{"compound": "FeMnLaSi2", "space_group": "I-4m2, no. 119", "system": "(100) surface, 7.9 Å thick film", "method": "r²SCAN", "net magnetic moment [μB/atom]": 1.0}